Simulation summary

* ZrSi2 [I4/mmm]: r2SCAN (remark: without LO-TO splitting) highest-frequency Γ mode without LO–TO splitting 289 cm-1